DFT results

GGA-PBEsol predicts that TaNbN2 [P-3m1, no. 164] (P-3m1 ordering, 25% unlike pairs) has a cell parameter a of 2.951 angstrom, a cell parameter along the c axis of 11.06 angstrom, a mass per unit volume of 12.02 g/cm³ and an average nearest-neighbour interatomic distance of 2.189 angstrom.